a (100)-oriented Ba2Sc2Sb2P surface [I4/mmm] (d_slab = 12.3 Å) was studied in HSEsol, where its density of states within about 0.2 eV of the Fermi energy equals 0.407 states/eV per atom.
Within SevenNet-0 (machine-learned potential), NaSr3Sb2H [Immm] is found to have a bulk modulus of 32 GPa.
Within MACE-MPA-0 (machine-learned potential), a 2D slab of ZrSeTe [P2_1/m] (1 layer thick) (remark: doubtful: it includes the strain energy of another functional's geometry) is found to have an E_f of -1.13 eV atom⁻¹.
Cd3ZnSTe3 [Amm2] was studied in B3PW91, where its average volume per atom equals 31.3 Å³ per atom.
Pt8In2P [Cmmm] was studied in DFT-r2SCAN, where its density of states within about 0.4 eV of the Fermi energy equals 0.441 states/eV per atom.
PdPt3Si8 [C2/m] was studied in DFT-HSE06, where its enthalpy of mixing ΔH_mix from the Pnnm end members PtSi2 and PdSi2 equals 0.832 meV per atom.
Within DFT-PBEsol, the (110) surface of HfZrMoIr [F-43m] (11.5 Å film) is found to have a work function φ of 4.31 eV.
The (110) surface of HfZr4Zn5 [P4/mmm] (9.3 Å film) was studied in HISS (remark: doubtful: it includes the strain energy of another functional's geometry), where its surface energy γ equals 1.98 J/m^2.
A neutral silver monovacancy (VAg) in Ag6InGa8 [R-3] (calculated in a cell of 30 atoms) was studied in vdW-DF-cx, where its density of states within about 0.4 eV of the Fermi energy equals 0.303 states/eV per atom.
The (110) surface of Nb5W4Mo [P4/mmm] (9.1 Å film) was studied in vdW-DF2 (remark: doubtful: it includes the strain energy of another functional's geometry), where its surface energy γ equals 2.19 J/m^2.
Within SG4, a (100)-oriented BaAu2GaAl surface [I-4m2] (d_slab = 4.5 Å) is found to have a calculated band-gap energy of 0.00 eV.
a (11-20)-oriented PtAgCu2 surface [R-3m] (d_slab = 6.8 Å) was studied in PET-OMat-S (machine-learned potential), where its surface energy γ equals 1.44 J/m^2.
a (101)-oriented TaPt surface [P4/mmm] (d_slab = 9.2 Å) was studied in DFT (LDA), where its density of states within about 0.2 eV of the Fermi energy equals 0.777 states/eV per atom.
a (001)-oriented sodium hexafluoroscandate surface [P2_1/c] (d_slab = 16.2 Å) was studied in DFT-HSE06, where its mean distance to the closest neighbouring atom equals 2.083 Å, its vertical distance between the film's topmost and bottommost nuclei equals 16.03 Å and its separation of the closest pair of atoms equals 1.969 Å.
The (100) surface of CaAlSi [I41md] (8.4 Å film) was studied in DFT-r2SCAN, where its surface energy γ equals 0.99 J/m^2.
Within PET-OMat-S (machine-learned potential), neutral antisite antimony on the rhodium sublattice (SbRh) in LaIrRhSb2 [P4/nmm] (30-site supercell, all Δμ = 0 relative to the elemental phases) is found to have an E_f of 1.53 eV.